First-principles data

We ran DFT-r2SCAN on Al5BN6 (P-62m) (remark: doubtful: it includes the strain energy of another functional's geometry) and found that its enthalpy of mixing ΔH_mix from the P-6m2 end members BN and AlN is 131.9 meV atom⁻¹.
We ran SCAN on Al3BN4 (P-6m2) (remark: doubtful: it includes the strain energy of another functional's geometry) and found that its enthalpy of mixing ΔH_mix from the P-6m2 end members BN and AlN is 452.9 meV atom⁻¹.
We ran PET-MAD-S 1.6 (machine-learned potential) on AlB5N6 (P-62m) (remark: doubtful: it includes the strain energy of another functional's geometry) and found that its enthalpy of mixing ΔH_mix from the P-6m2 end members BN and AlN is 154.7 meV atom⁻¹.
When AlB3N4 (P-6m2) is calculated with SCAN (remark: doubtful: it includes the strain energy of another functional's geometry), the enthalpy of mixing ΔH_mix from the P-6m2 end members BN and AlN is 623.2 meV atom⁻¹.